First-principles data

According to MACE-MPA-0 (machine-learned potential), TaTi2Si6 (C222, no. 21) has a volume of 14.2 Å³/atom.

According to PBE+D3(BJ), Mg3ZnO4 (P3m1) has a volume of 11.9 Å³/atom.

At the GGA-PBEsol level, SnGe3Se2Te2 (C2/m) shows a volume of 24.9 Å³/atom.

At the GGA-PBE level, ordered Ga0.5Al0.5As (P3m1, no. 156) shows a volume of 23.7 Å³/atom.